Calculated properties

Q: What does HSE06@PBE give for zircon-type HfSiO4 (+1.5% shear strain between [110] and [001])?
A: The calculated smallest direct gap is 7.895 eV.

Task: estimate the HSE06@PBE result for Li2AgBr3 (lithium silver bromide) [C2/m, #12].
Answer: calculated smallest direct gap 4.137 eV

Q: What does PW91 give for Nb3WO8 [P2/m] (+2% biaxial strain in the (001) plane)?
A: The density of states within about 0.4 eV of the Fermi level is 0.475 states/eV per atom.

Task: estimate the PET-OMAD-S (machine-learned potential) result for ZrGeO4 [Pmn21] (+1.5% biaxial strain in the (100) plane).
Answer: energy relative to the unstrained cell 5.154 meV/atom and mean in-plane stress, positive in tension 4.890 GPa

Task: estimate the PET-OMat-S (machine-learned potential) result for intermetallic VMn [Pm-3m, #221] (-1% biaxial strain in the (001) plane).
Answer: energy relative to the unstrained cell 3.790 meV/atom and mean in-plane stress, positive in tension -5.173 GPa

Q: What does PET-MAD-S 1.6 (machine-learned potential) give for CdSr3F8 (cadmium strontium fluoride) [C2/m, #12] (remark: without LO-TO splitting)?
A: The top optical phonon is 355 cm-1.

Q: What does DFT (PBE) give for ordered ZrGe0.5Si0.5O4 [I-4, #82] (+3% biaxial strain in the (110) plane)?
A: The energy relative to the unstrained cell is 18.48 meV/atom and the mean in-plane stress, positive in tension is 9.383 GPa.

Q: What does DFT (PBE) give for Ga5AlN6 (gallium aluminum nitride) [Cm, #8] (+2.4% biaxial strain in the (001) plane, other dimensions held)?
A: The calculated smallest direct gap is 1.711 eV.

Q: What does DFT (LDA) give for SiGe [Imm2]?
A: The volume is 21.1 Å³/atom.

As measured, unstrained WSe2 (P63/mmc) has a band gap of 1.2 eV (indirect).
Q: What does GW (G0W0@PBE) give for 2H-WSe2 [P63/mmc] (-2.25% biaxial strain in the (0001) plane)?
A: The calculated band gap is 1.27 eV.

Task: estimate the DFT (PBE) result for Al3P2As [P3m1, #156].
Answer: hole mass (harmonic mean over directions) 0.309 m_e, shear modulus (Hill average) 44.47 GPa, Young's modulus (Hill average) 111.9 GPa, elastic constant C11 144.7 GPa and elastic constant C12 47.89 GPa

Task: estimate the MACE-MPA-0 (machine-learned potential) result for ScLaCO [R3m, #160].
Answer: shear modulus (Hill average) 62.36 GPa, Young's modulus (Hill average) 157.9 GPa, elastic constant C11 182.9 GPa, elastic constant C12 56.96 GPa, elastic constant C13 74.19 GPa and elastic constant C33 251.7 GPa

Task: estimate the DFT (PBEsol) result for ordered AlAs0.5Sb0.5 [R3m, #160].
Answer: calculated smallest direct gap 0.332 eV

As measured, CdS (wurtzite, P63mc) has an electron mass of 0.205 m_e (single crystal, exciton magneto-absorption).
Task: estimate the DFT (r2SCAN) result for CdS [P63mc].
Answer: mean electron mass 0.15 m_e

Task: estimate the AM05 result for Re2AlB2 (rhenium aluminum boride) [Cmmm, #65].
Answer: density of states within about 0.2 eV of the Fermi level 0.308 states/eV per atom

Task: estimate the DFT (PBEsol) result for GaTaC2 (gallium tantalum carbide) [P63mc, #186].
Answer: volume 13.2 Å³/atom

Q: What does r²SCAN+rVV10 give for As2Se3 [C2/m, #12] (remark: without LO-TO splitting)?
A: The top optical phonon is 251 cm-1.

Q: What does PW91 give for ZrNiCu [P-62m]?
A: The density of states within about 0.2 eV of the Fermi level is 0.747 states/eV per atom.

Task: estimate the rev-vdW-DF2 result for PbSi3C [C2/m, #12].
Answer: lattice constant a 11.18 Å, lattice constant b 3.113 Å, lattice constant c 11.91 Å, density 5.447 g/cm³, mean distance to the nearest neighbour 2.110 Å and β of the conventional cell 116.9 °

Experiment gives Cu2O (Pn-3m) a band gap of 2.1 eV (cuprite).
Q: What does revPBE+D3(BJ) give for Cu2O (copper oxide) [Pn-3m, #224]?
A: The calculated smallest direct gap is 0.493 eV.

Q: What does optB88-vdW give for cubic PdSe2?
A: The density of states within about 0.4 eV of the Fermi level is 0.582 states/eV per atom.

Task: estimate the DFT (LDA) result for Nb3Ta2C2N3 [Amm2, #38] (+1% biaxial strain in the (001) plane).
Answer: density of states within about 0.2 eV of the Fermi level 0.480 states/eV per atom, energy relative to the unstrained cell 4.998 meV/atom and mean in-plane stress, positive in tension 7.266 GPa

Task: estimate the DFT (r2SCAN) result for LuScTa2O8 [Cm] (-1% uniaxial strain along [100]).
Answer: hole mass (harmonic mean over directions) 6.577 m_e, energy relative to the unstrained cell 0.982 meV/atom and uniaxial stress, positive in tension -1.983 GPa

Task: estimate the DFT (LDA) result for InB3N4 [C2/m, #12].
Answer: energy of formation -1.02 eV/atom